Computed values

Calculations on Ag3SbTe4 [C2/m] with DFT-HSE06 (remark: doubtful: it includes the strain energy of another functional's geometry) yield a ΔHf of -0.07 eV per atom. Calculations on RbKLiAs [P2_1/m] with DFT-PBEsol yield a volume of 31.3 A^3/atom.